Simulation summary

According to DFT-LDA, trigonal TaNbVN₃ in P3m1, No. 156 has a near-Fermi-level density of states (DOS, window half-width ≈ 0.2 eV) of 0.131 states/eV per atom.
According to vdW-DF-cx, rhombohedral magnesium metastannate in R32, No. 155 (remark: doubtful) has a direction-averaged hole mass mh (harmonic mean) of 2.181 m_0.